DFT results

Compound & Space group & Theory & Density of states within about 0.4 eV of the Fermi energy [states/eV per atom] \\
\hline
AuAgGe4P4 & P2/c & LDA & 0.302 \\